First-principles data

## CoMn(PO$_4$)$_2$ (No. 11)
r2SCAN+U results
conduction-band effective mass: 2.70 m_e